[rVV10] Mo2SSeTe2 in Cm, neutral Te vacancy (site 4 of 4), 24-atom cell, from the pure elements: defect formation enthalpy ΔHf = 2.53 eV
[DFT (LDA)] delta-TiH2 in Fm-3m, neutral Ti vacancy, 48-atom cell, Ti-rich (remark: doubtful: it includes the strain energy of another functional's geometry): defect formation enthalpy ΔHf = 2.80 eV
[DFT-r2SCAN] Sn₂Ni₂Cu₃Ag in Pm, #6, neutral tin-site vacancy (VSn) (site 2 of 2), relative to the pure elements, supercell of 32 atoms (remark: doubtful: it includes the strain energy of another functional's geometry): defect formation enthalpy ΔHf = 0.65 eV
[DFT-PBEsol] Sr2HfZrO6 in Pmna, neutral Zr-on-Hf antisite, 40-atom cell, from the pure elements (remark: doubtful): defect formation enthalpy ΔHf = 0.46 eV
[PET-MAD-S 1.6 (machine-learned potential)] TiZrHfN₃ in P3m1, #156, neutral nitrogen-site vacancy (VN) (next to 3 Hf and 3 Zr), relative to the pure elements, supercell of 24 atoms: defect formation enthalpy ΔHf = 3.21 eV
[DFT-PBEsol] ordered In₀.₇₅Al₀.₂₅Sb in P3m1, #156, neutral antimony-on-indium antisite defect (SbIn) (site 3 of 3), relative to the pure elements, supercell of 32 atoms (remark: doubtful): defect formation enthalpy ΔHf = 1.26 eV
[DFT-PBEsol] ordered Hf₀.₇₅Zr₀.₂₅O₂ in Pmm2, #25, neutral zirconium-on-hafnium antisite defect (ZrHf) (site 1 of 2), relative to the pure elements, supercell of 48 atoms (remark: doubtful): defect formation enthalpy ΔHf = 0.07 eV
[PET-OMat-S (machine-learned potential)] NbMoSe4 in P-3m1, neutral Se vacancy (site 1 of 4), 36-atom cell, from the pure elements (remark: doubtful: it includes the strain energy of another functional's geometry): defect formation enthalpy ΔHf = 2.31 eV
[DFT-PBE] ordered Pd₃Zn₀.₅Hg₀.₅ in P-6m2, #187, neutral zinc-on-palladium antisite defect (ZnPd) (site 2 of 2), relative to the pure elements, supercell of 24 atoms (remark: doubtful: it includes the strain energy of another functional's geometry): defect formation enthalpy ΔHf = -1.00 eV
[DFT-PBEsol] MgGeTi₂O₆ in R3, #146, neutral magnesium self-interstitial (Mgᵢ), relative to the pure elements, supercell of 40 atoms: defect formation enthalpy ΔHf = 0.35 eV
[DFT-PBE] ordered Hf₀.₂₅Zr₀.₇₅O₂ in Pmm2, #25, neutral interstitial copper atom (Cuᵢ), relative to the pure elements, supercell of 24 atoms: defect formation enthalpy ΔHf = 5.29 eV
[DFT-PBE] NiCo₂Si₆ in C2/m, #12, neutral interstitial hydrogen atom (Hᵢ), relative to the pure elements, supercell of 36 atoms: defect formation enthalpy ΔHf = 0.96 eV